Relaxed structures from a DFT study of Be on Ga's site next to Fe on Ga's site in GaN (P63mc)

They can include metastable forms and reference structures, such as a clean host or a free molecule. Learned potentials proposed many of the starting structures, and made any amorphous part.

A periodic cell (BeFeGa148N150, charge +1, net moment 3 μB), relaxed in DD-r2SCAN (18.4% exact exchange):
300
Lattice="15.8551 0 0 -7.9275 13.7309 0 0 0 15.4707" pbc="T T T"
Ga 3.227 1.851 0.029
Ga 12.66 1.855 0.001
Ga -1.619 4.586 0.001
Ga 1.607 4.567 0.008
Ga -0.005 7.323 0
Ga 1.584 10.07 -0.001
Ga -6.332 12.757 0.029
Ga -3.165 12.812 -0.001
Ga 3.169 12.82 0
Ga 6.361 12.802 0.008
N 0.018 1.82 1.903
N 6.345 1.83 1.939
N 9.515 1.832 1.939
N 12.686 1.834 1.938
N -1.587 4.574 1.938
N 1.586 4.571 1.939
N 4.754 4.577 1.94
N 7.925 4.578 1.942
N 11.096 4.578 1.941
N -3.171 7.321 1.939
N -0.001 7.32 1.942
N 3.169 7.321 1.94
N 6.339 7.325 1.94
N 9.511 7.325 1.941
N -4.755 10.067 1.939
N -1.584 10.067 1.942
N 1.586 10.069 1.942
N 4.757 10.072 1.94
N 7.926 10.071 1.94
N -3.168 12.814 1.943
N 0.002 12.815 1.942
N 3.173 12.818 1.942
N 6.347 12.818 1.939
N 3.184 1.832 1.962
N -6.337 12.803 1.961
Ga 1.611 0.901 2.589
Ga 4.774 0.907 2.589
Ga 7.93 0.915 2.577
Ga 11.093 0.915 2.579
Ga 14.252 0.909 2.578
Ga -0.003 3.68 2.578
Ga 3.178 3.667 2.591
Ga 6.343 3.661 2.578
Ga 9.509 3.663 2.578
Ga 12.676 3.666 2.582
Ga -1.588 6.412 2.579
Ga 1.584 6.413 2.58
Ga 4.757 6.408 2.579
Ga 7.926 6.409 2.577
Ga 11.095 6.41 2.578
Ga -3.169 9.152 2.577
Ga 0 9.154 2.578
Ga 3.17 9.155 2.578
Ga 6.342 9.153 2.579
Ga 9.514 9.154 2.578
Ga -4.741 11.889 2.589
Ga -1.58 11.897 2.579
Ga 1.585 11.9 2.578
Ga 4.751 11.899 2.58
Ga 7.927 11.891 2.591
N 1.587 0.915 4.521
N 4.76 0.913 4.527
N 7.929 0.916 4.521
N 11.1 0.916 4.52
N 14.274 0.918 4.51
N 0 3.657 4.511
N 3.171 3.663 4.526
N 6.34 3.661 4.521
N 9.512 3.662 4.521
N 12.683 3.662 4.521
N -1.586 6.406 4.52
N 1.585 6.405 4.52
N 4.756 6.407 4.521
N 7.926 6.409 4.521
N 11.098 6.408 4.521
N -3.171 9.153 4.521
N 0.001 9.152 4.521
N 3.172 9.153 4.52
N 6.342 9.155 4.521
N 9.513 9.156 4.521
N -4.752 11.898 4.527
N -1.584 11.899 4.522
N 1.587 11.9 4.521
N 4.758 11.902 4.52
N 7.927 11.9 4.526
Ga 0.002 1.83 5.157
Ga 3.177 1.831 5.158
Ga 6.346 1.832 5.161
Ga 9.512 1.832 5.158
Ga 12.682 1.833 5.157
Ga -1.588 4.577 5.157
Ga 1.587 4.577 5.159
Ga 4.759 4.579 5.161
Ga 7.926 4.578 5.157
Ga 11.095 4.579 5.157
Ga -3.172 7.323 5.158
Ga -0.001 7.323 5.158
Ga 3.172 7.323 5.158
Ga 6.341 7.323 5.158
Ga 9.511 7.324 5.157
Ga -4.755 10.066 5.161
Ga -1.585 10.068 5.158
Ga 1.586 10.069 5.157
Ga 4.757 10.069 5.158
Ga 7.927 10.066 5.161
Ga -6.339 12.81 5.158
Ga -3.167 12.813 5.164
Ga 0.001 12.816 5.158
Ga 3.17 12.816 5.158
Ga 6.343 12.814 5.159
N -0.001 1.831 7.095
N 3.172 1.831 7.097
N 6.341 1.831 7.104
N 9.512 1.831 7.102
N 12.685 1.831 7.098
N -1.585 4.576 7.099
N 1.584 4.575 7.101
N 4.754 4.577 7.104
N 7.925 4.578 7.101
N 11.097 4.578 7.1
N -3.172 7.323 7.102
N -0.001 7.322 7.101
N 3.17 7.323 7.101
N 6.34 7.324 7.102
N 9.511 7.325 7.101
N -4.757 10.07 7.104
N -1.586 10.069 7.101
N 1.585 10.069 7.101
N 4.756 10.07 7.101
N 7.927 10.071 7.104
N -6.342 12.814 7.097
N -3.172 12.816 7.106
N 0 12.816 7.101
N 3.171 12.817 7.101
N 6.343 12.818 7.101
Ga 1.588 0.914 7.723
Ga 4.755 0.916 7.739
Ga 7.926 0.916 7.737
Ga 11.097 0.916 7.735
Ga 14.269 0.917 7.733
Ga -0.001 3.661 7.734
Ga 3.171 3.659 7.737
Ga 6.341 3.662 7.738
Ga 9.51 3.663 7.735
Ga 12.682 3.663 7.733
Ga -1.587 6.408 7.735
Ga 1.585 6.408 7.734
Ga 4.756 6.408 7.738
Ga 7.926 6.409 7.735
Ga 11.096 6.409 7.735
Ga -3.172 9.155 7.737
Ga -0.001 9.154 7.734
Ga 3.17 9.154 7.735
Ga 6.342 9.155 7.738
Ga 9.512 9.155 7.738
Ga -4.758 11.901 7.739
Ga -1.585 11.9 7.736
Ga 1.585 11.9 7.734
Ga 4.756 11.901 7.734
Ga 7.93 11.902 7.737
N 1.585 0.915 9.656
N 4.749 0.917 9.684
N 7.923 0.917 9.683
N 11.098 0.918 9.681
N 14.27 0.917 9.679
N -0.002 3.66 9.679
N 3.167 3.656 9.684
N 6.338 3.661 9.682
N 9.51 3.663 9.68
N 12.682 3.663 9.678
N -1.588 6.406 9.681
N 1.584 6.406 9.68
N 4.754 6.406 9.684
N 7.925 6.409 9.68
N 11.096 6.41 9.68
N -3.174 9.156 9.683
N -0.001 9.154 9.679
N 3.171 9.154 9.681
N 6.343 9.157 9.684
N 9.511 9.157 9.682
N -4.762 11.905 9.684
N -1.587 11.901 9.68
N 1.585 11.901 9.679
N 4.757 11.902 9.68
N 7.93 11.906 9.684
Ga 0.008 1.826 10.3
Ga 3.161 1.824 10.321
Ga 6.335 1.831 10.316
Ga 9.509 1.832 10.312
Ga 12.684 1.833 10.308
Ga -1.588 4.576 10.308
Ga 1.584 4.576 10.308
Ga 4.752 4.573 10.316
Ga 7.923 4.578 10.312
Ga 11.094 4.579 10.309
Ga -3.174 7.325 10.312
Ga -0.002 7.324 10.31
Ga 3.169 7.323 10.312
Ga 6.34 7.324 10.313
Ga 9.51 7.326 10.312
Ga -4.76 10.075 10.317
Ga -1.587 10.071 10.312
Ga 1.584 10.07 10.311
Ga 4.756 10.071 10.312
Ga 7.928 10.075 10.316
Ga -6.342 12.827 10.321
Ga -3.172 12.816 10.313
Ga -0.002 12.816 10.312
Ga 3.169 12.817 10.31
Ga 6.342 12.817 10.308
N 0.105 1.77 12.254
N 3.054 1.765 12.28
N 6.312 1.824 12.263
N 9.511 1.83 12.259
N 12.708 1.829 12.26
N -1.572 4.557 12.26
N 1.58 4.572 12.261
N 4.732 4.556 12.263
N 7.918 4.577 12.258
N 11.097 4.578 12.256
N -3.172 7.325 12.259
N -0.002 7.321 12.257
N 3.165 7.321 12.26
N 6.336 7.327 12.26
N 9.509 7.331 12.258
N -4.766 10.099 12.263
N -1.587 10.071 12.258
N 1.584 10.07 12.258
N 4.756 10.075 12.26
N 7.933 10.101 12.263
N -3.172 12.816 12.256
N -0.002 12.816 12.258
N 3.172 12.818 12.257
N 6.343 12.823 12.261
N -6.344 12.949 12.28
Be 1.579 0.919 12.476
Ga 14.328 0.926 12.842
Ga 0.02 3.605 12.842
Ga 4.695 0.913 12.876
Ga 7.913 0.916 12.885
Ga 11.106 0.917 12.881
Ga 3.141 3.606 12.876
Ga 6.33 3.656 12.887
Ga 9.507 3.663 12.887
Ga 12.682 3.663 12.88
Ga -1.584 6.4 12.881
Ga 1.58 6.401 12.883
Ga 4.749 6.397 12.885
Ga 7.923 6.41 12.888
Ga 11.094 6.412 12.887
Ga -3.179 9.166 12.885
Ga -0.003 9.154 12.887
Ga 3.17 9.155 12.886
Ga 6.348 9.166 12.885
Ga 9.512 9.167 12.887
Ga -1.591 11.903 12.888
Ga 1.584 11.902 12.887
Ga 4.759 11.908 12.883
Ga -4.785 11.955 12.876
Ga 7.961 11.954 12.876
N 4.753 0.912 14.831
N 7.928 0.914 14.832
N 11.104 0.918 14.831
N 14.289 0.963 14.827
N -0.031 3.62 14.828
N 3.167 3.651 14.833
N 6.338 3.66 14.835
N 9.507 3.663 14.833
N 12.671 3.669 14.83
N -1.585 6.401 14.831
N 1.574 6.387 14.835
N 4.751 6.407 14.833
N 7.924 6.41 14.834
N 11.094 6.412 14.833
N 0.002 9.149 14.834
N -3.169 9.154 14.832
N 3.171 9.154 14.834
N 6.34 9.159 14.833
N 9.512 9.159 14.835
N -4.756 11.905 14.831
N -1.584 11.899 14.835
N 1.591 11.901 14.834
N 4.768 11.921 14.834
N 7.935 11.909 14.833
N 1.553 0.934 15.046
Fe 0.003 1.829 15.466
Ga 6.347 1.83 15.464
Ga 9.508 1.835 15.466
Ga 4.761 4.58 15.465
Ga 7.922 4.579 15.468
Ga 11.082 4.586 15.468
Ga -3.177 7.325 15.466
Ga 3.172 7.32 15.469
Ga 6.34 7.324 15.466
Ga 9.508 7.326 15.468
Ga -4.753 10.065 15.464
Ga -1.584 10.069 15.468
Ga 4.76 10.07 15.469
Ga 7.927 10.064 15.465
Ga 0.001 12.814 15.468

A periodic cell (BeFeGa148N150, net moment 4 μB), relaxed in DD-r2SCAN (18.4% exact exchange):
300
Lattice="15.8551 0 0 -7.9275 13.7309 0 0 0 15.4707" pbc="T T T"
Ga 6.36 1.833 0.001
Ga 9.523 1.832 0
Ga 12.696 1.837 -0.001
Ga 3.22 1.853 0.01
Ga 1.548 4.524 0.004
Ga -1.585 4.563 -0.001
Ga 4.754 4.583 0
Ga 7.926 4.579 -0.001
Ga 11.094 4.58 0
Ga -3.168 7.314 0
Ga 0.002 7.313 0
Ga 3.162 7.313 -0.001
Ga 6.338 7.325 0
Ga 9.51 7.324 -0.001
Ga -4.75 10.053 0.001
Ga -1.58 10.064 -0.001
Ga 1.589 10.067 0
Ga 4.761 10.082 -0.001
Ga 7.921 10.068 0
Ga -6.337 12.761 0.01
Ga -3.162 12.81 -0.001
Ga 0.007 12.813 -0.001
Ga 3.18 12.818 0
Ga 6.369 12.874 0.004
Be -0.325 2.018 0.122
N -0.025 1.845 1.806
N 3.169 1.834 1.937
N 6.34 1.831 1.944
N 9.511 1.832 1.944
N 12.676 1.835 1.944
N -1.593 4.581 1.944
N 1.583 4.575 1.946
N 4.755 4.578 1.943
N 7.924 4.578 1.944
N 11.092 4.58 1.945
N -3.173 7.324 1.944
N -0.002 7.323 1.944
N 3.168 7.322 1.943
N 6.339 7.324 1.944
N 9.51 7.325 1.944
N -4.758 10.07 1.944
N -1.586 10.069 1.944
N 1.585 10.07 1.944
N 4.755 10.072 1.943
N 7.926 10.07 1.943
N -6.346 12.815 1.937
N -3.171 12.815 1.942
N 0 12.816 1.944
N 3.17 12.817 1.944
N 6.342 12.819 1.946
Ga 1.544 0.939 2.512
Ga 14.283 0.929 2.545
Ga -0.005 3.643 2.545
Ga 4.753 0.914 2.577
Ga 7.927 0.915 2.578
Ga 11.099 0.917 2.578
Ga 3.167 3.667 2.576
Ga 6.34 3.663 2.578
Ga 9.51 3.663 2.578
Ga 12.679 3.664 2.576
Ga -1.587 6.407 2.578
Ga 1.582 6.404 2.574
Ga 4.753 6.409 2.578
Ga 7.925 6.409 2.578
Ga 11.096 6.409 2.578
Ga -3.171 9.154 2.578
Ga 0 9.153 2.578
Ga 3.171 9.154 2.576
Ga 6.339 9.155 2.578
Ga 9.511 9.155 2.578
Ga -4.757 11.903 2.577
Ga -1.585 11.899 2.577
Ga 1.586 11.9 2.578
Ga 4.758 11.905 2.574
Ga 7.921 11.901 2.576
N 1.572 0.923 4.479
N 4.753 0.916 4.519
N 7.925 0.916 4.523
N 11.096 0.916 4.523
N 14.271 0.92 4.501
N -0.004 3.657 4.501
N 3.169 3.663 4.518
N 6.339 3.662 4.523
N 9.51 3.662 4.524
N 12.68 3.664 4.52
N -1.587 6.409 4.523
N 1.583 6.408 4.52
N 4.754 6.408 4.523
N 7.925 6.409 4.523
N 11.096 6.409 4.524
N -3.173 9.155 4.523
N -0.001 9.154 4.523
N 3.17 9.154 4.522
N 6.34 9.155 4.523
N 9.511 9.155 4.523
N -4.759 11.903 4.519
N -1.587 11.901 4.522
N 1.585 11.9 4.523
N 4.755 11.902 4.52
N 7.926 11.901 4.518
Ga -0.003 1.832 5.144
Ga 3.159 1.829 5.138
Ga 12.686 1.832 5.146
Ga -1.586 4.575 5.146
Ga 1.579 4.575 5.144
Ga -6.347 12.826 5.138
Ga 6.34 12.822 5.144
Ga 6.339 1.831 5.155
Ga 9.512 1.831 5.157
Ga 4.753 4.577 5.156
Ga 7.925 4.578 5.156
Ga 11.097 4.578 5.157
Ga -3.172 7.323 5.157
Ga -0.001 7.323 5.156
Ga 3.168 7.323 5.156
Ga 6.34 7.324 5.156
Ga 9.511 7.324 5.156
Ga -4.759 10.071 5.155
Ga -1.586 10.069 5.156
Ga 1.585 10.069 5.156
Ga 4.755 10.072 5.156
Ga 7.926 10.072 5.156
Ga -3.173 12.816 5.154
Ga -0.001 12.816 5.156
Ga 3.171 12.817 5.156
N -0.001 1.831 7.091
N 3.167 1.83 7.089
N 6.34 1.831 7.1
N 9.513 1.831 7.102
N 12.684 1.832 7.094
N -1.587 4.576 7.094
N 1.583 4.577 7.092
N 4.753 4.577 7.101
N 7.926 4.577 7.101
N 11.098 4.577 7.102
N -3.172 7.323 7.102
N -0.001 7.322 7.102
N 3.168 7.323 7.102
N 6.34 7.324 7.102
N 9.511 7.324 7.101
N -4.758 10.07 7.1
N -1.586 10.069 7.101
N 1.585 10.069 7.102
N 4.755 10.071 7.102
N 7.926 10.072 7.101
N -6.344 12.819 7.089
N -3.172 12.816 7.099
N 0 12.816 7.101
N 3.171 12.816 7.102
N 6.341 12.818 7.092
Ga 1.583 0.916 7.726
Ga 4.753 0.917 7.728
Ga 7.927 0.916 7.734
Ga 11.101 0.917 7.735
Ga 14.267 0.916 7.727
Ga -0.002 3.663 7.727
Ga 3.166 3.661 7.729
Ga 6.34 3.662 7.734
Ga 9.512 3.662 7.734
Ga 12.685 3.661 7.734
Ga -1.586 6.405 7.735
Ga 1.584 6.405 7.735
Ga 4.754 6.408 7.735
Ga 7.926 6.408 7.734
Ga 11.097 6.408 7.734
Ga -3.172 9.154 7.734
Ga 0 9.153 7.735
Ga 3.17 9.154 7.736
Ga 6.34 9.155 7.735
Ga 9.511 9.155 7.734
Ga -4.76 11.902 7.728
Ga -1.586 11.9 7.733
Ga 1.586 11.9 7.735
Ga 4.758 11.903 7.735
Ga 7.925 11.905 7.729
N 1.586 0.915 9.672
N 4.755 0.916 9.677
N 7.928 0.915 9.679
N 11.102 0.917 9.681
N 14.268 0.916 9.671
N -0.001 3.662 9.671
N 3.166 3.662 9.679
N 6.34 3.662 9.679
N 9.512 3.662 9.679
N 12.686 3.66 9.682
N -1.585 6.403 9.681
N 1.584 6.402 9.683
N 4.755 6.408 9.68
N 7.926 6.408 9.679
N 11.098 6.408 9.679
N -3.171 9.153 9.679
N 0.001 9.152 9.68
N 3.172 9.153 9.682
N 6.341 9.155 9.68
N 9.512 9.155 9.679
N -4.758 11.9 9.677
N -1.585 11.9 9.679
N 1.587 11.9 9.68
N 4.761 11.903 9.683
N 7.924 11.904 9.679
Ga -0.005 1.833 10.296
Ga 3.17 1.832 10.305
Ga 6.343 1.831 10.31
Ga 9.516 1.831 10.312
Ga 12.69 1.83 10.322
Ga -1.582 4.572 10.322
Ga 1.577 4.572 10.323
Ga 4.754 4.577 10.311
Ga 7.927 4.577 10.312
Ga 11.099 4.576 10.312
Ga -3.17 7.32 10.312
Ga 0 7.32 10.314
Ga 3.168 7.322 10.315
Ga 6.34 7.324 10.312
Ga 9.512 7.323 10.312
Ga -4.757 10.068 10.31
Ga -1.585 10.068 10.312
Ga 1.586 10.069 10.314
Ga 4.756 10.072 10.315
Ga 7.926 10.072 10.311
Ga -6.344 12.815 10.305
Ga -3.171 12.815 10.309
Ga 0.002 12.815 10.312
Ga 3.173 12.817 10.314
Ga 6.342 12.825 10.323
N 0 1.831 12.231
N 3.181 1.836 12.257
N 6.348 1.83 12.256
N 9.518 1.831 12.258
N 12.696 1.829 12.269
N -1.578 4.567 12.269
N 1.571 4.564 12.274
N 4.755 4.578 12.257
N 7.926 4.577 12.258
N 11.098 4.577 12.257
N -3.169 7.318 12.258
N 0 7.32 12.259
N 3.166 7.32 12.261
N 6.34 7.324 12.257
N 9.512 7.324 12.258
N -4.754 10.064 12.256
N -1.584 10.067 12.258
N 1.586 10.069 12.259
N 4.757 10.075 12.261
N 7.926 10.07 12.257
N -6.341 12.804 12.257
N -3.168 12.814 12.256
N 0.003 12.815 12.258
N 3.174 12.816 12.259
N 6.346 12.834 12.274
Fe 1.572 0.923 12.882
Ga 4.766 0.912 12.89
Ga 7.934 0.915 12.89
Ga 11.106 0.916 12.892
Ga 14.291 0.935 12.944
Ga -0.007 3.633 12.944
Ga 3.169 3.668 12.894
Ga 6.341 3.662 12.891
Ga 9.513 3.662 12.891
Ga 12.683 3.662 12.895
Ga -1.583 6.4 12.892
Ga 1.581 6.398 12.899
Ga 4.755 6.409 12.891
Ga 7.926 6.408 12.891
Ga 11.098 6.407 12.891
Ga -3.167 9.148 12.89
Ga 0.002 9.15 12.892
Ga 3.171 9.153 12.894
Ga 6.34 9.154 12.891
Ga 9.512 9.154 12.891
Ga -4.749 11.893 12.89
Ga -1.581 11.897 12.89
Ga 1.59 11.9 12.892
Ga 4.762 11.909 12.899
Ga 7.92 11.898 12.894
N 1.753 0.818 14.749
N 4.78 0.91 14.833
N 7.938 0.914 14.835
N 11.11 0.917 14.837
N 3.17 3.662 14.836
N 6.34 3.662 14.836
N 9.509 3.663 14.836
N 12.673 3.668 14.837
N -1.582 6.396 14.837
N 1.577 6.377 14.843
N 4.754 6.409 14.835
N 7.924 6.409 14.836
N 11.096 6.41 14.836
N -3.164 9.145 14.835
N 0.005 9.147 14.837
N 3.174 9.152 14.839
N 6.34 9.155 14.835
N 9.511 9.155 14.836
N -4.741 11.882 14.833
N -1.578 11.896 14.835
N 1.593 11.899 14.837
N 4.779 11.923 14.843
N 7.927 11.9 14.836
N 14.354 0.995 14.888
N -0.027 3.548 14.888

A periodic cell (BeFeGa148N150, charge -1, net moment 5 μB), relaxed in DD-r2SCAN (18.4% exact exchange):
300
Lattice="15.8551 0 0 -7.9275 13.7309 0 0 0 15.4707" pbc="T T T"
Ga 3.171 12.816 -0.001
N -0.002 1.828 1.942
N 3.171 1.836 1.921
N 6.344 1.83 1.94
N 9.513 1.831 1.945
N 12.684 1.831 1.945
N -1.588 4.579 1.944
N 1.591 4.576 1.923
N 4.753 4.575 1.922
N 7.928 4.578 1.942
N 11.098 4.577 1.945
N -3.172 7.324 1.945
N 0 7.323 1.942
N 3.171 7.325 1.94
N 6.342 7.323 1.942
N 9.513 7.323 1.945
N -4.757 10.069 1.945
N -1.585 10.07 1.944
N 1.585 10.07 1.945
N 4.756 10.069 1.945
N 7.927 10.07 1.944
N -6.342 12.815 1.942
N -3.171 12.815 1.942
N 0 12.815 1.945
N 3.171 12.816 1.945
N 6.342 12.815 1.945
Ga 1.592 0.921 2.563
Ga 4.75 0.921 2.562
Ga 7.924 0.917 2.576
Ga 11.098 0.916 2.577
Ga 14.272 0.917 2.577
Ga 0.008 3.664 2.559
Ga 3.172 3.662 2.561
Ga 6.334 3.664 2.563
Ga 9.51 3.663 2.576
Ga 12.685 3.663 2.577
Ga -1.584 6.407 2.576
Ga 1.588 6.4 2.563
Ga 4.755 6.4 2.563
Ga 7.925 6.407 2.575
Ga 11.098 6.408 2.577
Ga -3.171 9.155 2.577
Ga 0 9.152 2.576
Ga 3.171 9.151 2.576
Ga 6.342 9.151 2.576
Ga 9.512 9.154 2.577
Ga -4.757 11.903 2.575
Ga -1.588 11.902 2.576
Ga 1.585 11.9 2.577
Ga 4.757 11.9 2.577
Ga 7.929 11.902 2.576
N 1.586 0.916 4.514
N 4.756 0.916 4.513
N 7.926 0.916 4.523
N 11.098 0.916 4.523
N 14.27 0.916 4.523
N 0.001 3.662 4.512
N 3.171 3.662 4.512
N 6.341 3.662 4.513
N 9.512 3.662 4.523
N 12.684 3.662 4.523
N -1.585 6.408 4.523
N 1.586 6.407 4.514
N 4.756 6.407 4.513
N 7.927 6.408 4.522
N 11.098 6.408 4.523
N -3.171 9.154 4.523
N 0 9.154 4.523
N 3.171 9.153 4.523
N 6.342 9.153 4.523
N 9.513 9.154 4.524
N -4.757 11.901 4.522
N -1.586 11.9 4.523
N 1.585 11.9 4.524
N 4.756 11.9 4.524
N 7.928 11.9 4.523
Ga 3.171 1.832 5.149
Ga 1.586 4.576 5.148
Ga 4.755 4.576 5.149
Ga 0.004 1.834 5.153
Ga 6.338 1.833 5.154
Ga 9.511 1.831 5.157
Ga 12.685 1.831 5.156
Ga -1.581 4.575 5.154
Ga 7.923 4.575 5.155
Ga 11.098 4.577 5.157
Ga -3.17 7.323 5.157
Ga 0.004 7.321 5.155
Ga 3.171 7.318 5.154
Ga 6.338 7.32 5.156
Ga 9.511 7.323 5.157
Ga -4.757 10.071 5.157
Ga -1.585 10.07 5.157
Ga 1.585 10.068 5.157
Ga 4.756 10.068 5.157
Ga 7.927 10.07 5.157
Ga -6.342 12.82 5.155
Ga -3.172 12.82 5.155
Ga -0.001 12.816 5.157
Ga 3.171 12.816 5.157
Ga 6.343 12.816 5.156
N 0.003 1.833 7.1
N 3.171 1.831 7.09
N 6.339 1.833 7.1
N 9.512 1.831 7.102
N 12.684 1.831 7.101
N -1.583 4.576 7.101
N 1.586 4.577 7.091
N 4.756 4.577 7.091
N 7.924 4.576 7.101
N 11.098 4.577 7.102
N -3.171 7.323 7.102
N 0.003 7.322 7.101
N 3.171 7.319 7.1
N 6.338 7.321 7.102
N 9.512 7.323 7.102
N -4.757 10.07 7.102
N -1.585 10.07 7.103
N 1.585 10.069 7.102
N 4.756 10.069 7.102
N 7.927 10.07 7.103
N -6.342 12.819 7.101
N -3.172 12.819 7.101
N -0.001 12.816 7.102
N 3.171 12.815 7.102
N 6.342 12.815 7.101
Ga 1.593 0.922 7.743
Ga 4.75 0.922 7.744
Ga 7.923 0.918 7.736
Ga 11.098 0.916 7.736
Ga 14.273 0.917 7.734
Ga 0.008 3.664 7.744
Ga 3.171 3.661 7.733
Ga 6.333 3.664 7.744
Ga 9.509 3.663 7.738
Ga 12.686 3.662 7.736
Ga -1.583 6.407 7.736
Ga 1.587 6.399 7.743
Ga 4.754 6.399 7.745
Ga 7.924 6.406 7.738
Ga 11.098 6.408 7.737
Ga 3.171 9.149 7.736
Ga -3.171 9.154 7.737
Ga 0 9.151 7.738
Ga 6.341 9.151 7.738
Ga 9.512 9.154 7.737
Ga -4.757 11.904 7.737
Ga -1.588 11.902 7.738
Ga 1.584 11.9 7.736
Ga 4.757 11.899 7.736
Ga 7.93 11.902 7.738
N 1.596 0.923 9.684
N 4.748 0.923 9.686
N 7.926 0.916 9.679
N 11.098 0.916 9.681
N 14.269 0.915 9.677
N 0.01 3.665 9.687
N 3.172 3.661 9.656
N 6.33 3.665 9.686
N 9.509 3.663 9.682
N 12.684 3.662 9.68
N -1.585 6.409 9.678
N 1.587 6.398 9.685
N 4.753 6.396 9.687
N 7.925 6.407 9.681
N 11.098 6.408 9.681
N -3.172 9.155 9.681
N 0 9.151 9.682
N 3.17 9.152 9.679
N 6.341 9.15 9.682
N 9.513 9.154 9.681
N -4.757 11.902 9.68
N -1.589 11.902 9.682
N 1.585 11.9 9.681
N 4.756 11.899 9.68
N 7.93 11.902 9.682
Ga 0.005 1.829 10.314
Ga 6.336 1.834 10.319
Ga 9.51 1.832 10.315
Ga 12.686 1.832 10.315
Ga -1.579 4.577 10.316
Ga 7.915 4.574 10.32
Ga 11.097 4.576 10.317
Ga -3.169 7.323 10.316
Ga 0.007 7.315 10.319
Ga 3.171 7.317 10.319
Ga 6.333 7.314 10.32
Ga 9.51 7.322 10.316
Ga -4.757 10.073 10.316
Ga -1.585 10.07 10.317
Ga 1.586 10.067 10.315
Ga 4.755 10.066 10.315
Ga 7.926 10.07 10.317
Ga -6.338 12.827 10.32
Ga -3.175 12.827 10.32
Ga -0.002 12.817 10.315
Ga 3.171 12.815 10.315
Ga 6.343 12.817 10.315
Ga 3.171 1.863 10.367
Ga 1.616 4.562 10.363
Ga 4.728 4.56 10.368
N -0.001 1.806 12.249
N 6.344 1.83 12.257
N 9.512 1.83 12.259
N 12.684 1.83 12.259
N 3.173 1.937 12.295
N 1.696 4.532 12.291
N 4.669 4.523 12.296
N -1.589 4.585 12.254
N 7.909 4.572 12.262
N 11.092 4.575 12.261
N -3.172 7.327 12.26
N 0.013 7.311 12.262
N 3.172 7.328 12.257
N 6.327 7.31 12.262
N 9.509 7.322 12.26
N -4.757 10.073 12.26
N -1.584 10.071 12.261
N 1.586 10.069 12.259
N 4.755 10.068 12.259
N 7.925 10.071 12.261
N -6.335 12.831 12.262
N -3.175 12.834 12.262
N 0 12.816 12.259
N 3.17 12.815 12.26
N 6.339 12.812 12.259
Ga 7.919 0.92 12.892
Ga 11.098 0.917 12.892
Ga 14.275 0.915 12.891
Ga 1.623 0.962 12.886
Ga 4.724 0.965 12.885
Fe 0.059 3.667 12.879
Be 3.182 3.661 12.897
Ga 6.284 3.665 12.886
Ga 9.498 3.662 12.891
Ga 12.69 3.664 12.891
Ga -1.579 6.407 12.89
Ga 1.613 6.358 12.886
Ga 4.73 6.353 12.885
Ga 7.916 6.402 12.89
Ga 11.097 6.407 12.891
Ga 0.005 9.144 12.891
Ga 3.171 9.145 12.892
Ga 6.336 9.142 12.891
Ga -3.171 9.157 12.892
Ga 9.511 9.155 12.892
Ga -4.755 11.911 12.891
Ga -1.592 11.911 12.891
Ga 1.583 11.899 12.892
Ga 4.757 11.897 12.892
Ga 7.935 11.91 12.89
N 3.174 3.662 14.727
N 1.585 0.915 14.835
N 4.758 0.916 14.835
N 7.929 0.914 14.837
N 11.099 0.916 14.838
N 14.268 0.914 14.837
N 0 3.661 14.849
N 6.343 3.66 14.835
N 9.512 3.662 14.837
N 12.684 3.663 14.837
N -1.587 6.409 14.837
N 1.587 6.41 14.835
N 4.756 6.409 14.835
N 7.928 6.408 14.837
N 11.098 6.408 14.837
N -3.172 9.155 14.838
N 0 9.153 14.837
N 3.171 9.156 14.838
N 6.342 9.153 14.837
N 9.513 9.154 14.838
N -4.756 11.9 14.837
N -1.586 11.901 14.837
N 1.585 11.9 14.838
N 4.756 11.9 14.838
N 7.929 11.901 14.837
Ga 3.172 1.872 15.42
Ga 1.625 4.558 15.421
Ga 4.722 4.557 15.421
Ga 0.005 1.831 15.463
Ga 6.338 1.833 15.462
Ga 9.511 1.832 15.469
Ga 12.686 1.832 15.468
Ga -1.579 4.576 15.466
Ga 7.918 4.575 15.464
Ga 11.098 4.576 15.468
Ga -3.17 7.323 15.469
Ga 0.007 7.316 15.464
Ga 3.172 7.319 15.462
Ga 6.335 7.316 15.463
Ga 9.51 7.322 15.468
Ga -4.757 10.072 15.469
Ga -1.585 10.07 15.468
Ga 1.585 10.067 15.469
Ga 4.756 10.067 15.469
Ga 7.926 10.07 15.467
Ga -6.339 12.824 15.464
Ga -3.173 12.825 15.464
Ga -0.002 12.817 15.469
Ga 6.343 12.816 15.469
